Simulation summary

r2SCAN+rVV10 predicts that the etch step *TiF + HF(g) → *TiF-F + H (on 1 O), where F is shared with Ti (HF splitting its H-F bond) on anatase TiO<sub>2</sub>(101) with a fluorinated surface of 5.2 terminal and 5.2 bridging F per nm² (at a site with one Ti that starts bonded to O at 1.86, O at 1.93, O at 1.93, O at 1.96, O at 2.00 and F at 1.98 Å, 1.16 nm² cell) (remark: the product has a lower form; charges from the smooth valence density) has a q<sub>Bader</sub> summed over the atoms from the gas (adsorbed product state) of 0.03 e. r2SCAN+rVV10 gives the reaction C2H4(g) → C2H4* (addition to dangling bonds; one C atom bonds to each site) at two top atoms that face each other across a trough (bare Ge and bare Ge) on otherwise hydrogen-terminated Ge(110) surface (1.36 nm² supercell) a TS bond distance C-Ge, shorter of the two bonds formed in the reaction of 2.37 angstrom, a distance between C and Ge at the transition state, the longer of two bonds the reaction forms of 3.31 angstrom and a lower bound on the imaginary frequency of the transition state of 117 1/cm. RPBE//r2SCAN+rVV10 gives I adsorbed on clean Al(100), coverage 6.3 nm⁻² (1.27 nm² supercell) (remark: a rebuilt layer, which a real surface needn't reach; r2SCAN+rVV10 missed its lab check on level shifts) a work function of 5.01 eV and a modification-induced work function change, ΔΦ of 0.77 eV. PBEsol ΔSCF on r2SCAN+rVV10 geometries predicts that a C atom (in C3H8AlO2; bonded to H, O and 2 C) of the adsorbed product of the step O-AlMe(OiPr)* + H2O → O-Al(OH)(OiPr)* + CH4 (earlier: AlMe2(OiPr) monomer binds at O-H and loses Me as CH4) on amorphous Ta<sub>2</sub>O<sub>5</sub> with 4.7 OH groups/nm² (θ = 0.79 nm⁻²) (remark: its lab check passed, but had no case like this; one small patch, and a learned potential made the glass; the surface is metastable, as it has a lower form; the product may have lower forms) has a C 1s core ionization energy (relative to the vacuum level of the surface with no adsorbate, calibrated using one experimental peak) of 290.79 eV. r²SCAN predicts that the hafnium-vacancy pair (Hf<sub>Y</sub>–Va<sub>O</sub>) in cubic yttrium sesquioxide (Ia-3, cubic) (-1 charge state, on the yttrium site with 6 oxygen neighbors between 2.25 and 2.33 Å) (remark: the vacancy's electrons may be shared out unevenly) has a Bader charge of one O atom 2.2 Å from the defect center of -1.48 e, a Bader charge of one O atom 2.3 Å from the defect center of -1.48 e, a Bader charge of one O atom 2.4 Å from the defect center of -1.45 e, a Bader charge of one O atom 2.6 Å from the defect center of -1.45 e, a Bader charge of one Y atom 2.8 Å from the defect center of 1.61 e and a Bader charge of one Y atom 2.9 Å from the defect center of 2.05 e. HSE06 + transition-state theory with a kT/h prefactor predicts that vacant O site near the boundary between non-crystalline ZrO<sub>2</sub> and non-crystalline Al<sub>2</sub>O<sub>3</sub> (0.6 Å into the amorphous ZrO2 from interface 1, total charge 0, reaction: the O vacancy + H2 → 2 H on its cations) (remark: one path at one site in one model; the H2 is bound to the site; an end point may not be fully relaxed; more than one step, with one saddle converged; not checked against measurements) has a log10 of the ZPE-corrected reverse rate constant in s⁻¹ at 125 °C of -1.7 and a log10 of the ZPE-corrected reverse rate constant in s⁻¹ at 400 °C of 4.5. r2SCAN+rVV10 gives a loss peak (mostly the scissor of NH2 bonded to Si) in the infrared difference spectrum (after less before, reacting groups only, field normal to the surface, 20 cm-1 line width) of the step N-H* + MoO2Cl2 → N-MoO2Cl* + HCl on 2×1-reconstructed (100) face of silicon with each row consisting of identically oriented NH<sub>2</sub>–Si–Si–H dimers (1.2 nm² surface cell) (remark: not checked against measurements; the product may have lower forms) an IR band strength lost per cell, taken as that of one line with the same peak amplitude of 18 km/mol. binary-encounter-Bethe (BEB) theory on G0W0 levels//ωB97X-D3(BJ) gives gaseous CFClI (name: chlorofluoroiodomethyl radical) (remark: not checked against measurements) a rate coefficient for ionization by electron impact (Maxwell–Boltzmann distribution, k_BT_e = 2 eV) of 3.6e-16 m³/s, a rate coefficient for ionization by electron impact (Maxwell–Boltzmann distribution, k_BT_e = 3 eV) of 2.8e-15 m³/s, a rate coefficient for ionization by electron impact (Maxwell–Boltzmann distribution, k_BT_e = 5 eV) of 1.7e-14 m³/s and a rate coefficient for ionization by electron impact (Maxwell–Boltzmann distribution, k_BT_e = 10 eV) of 8.2e-14 m³/s.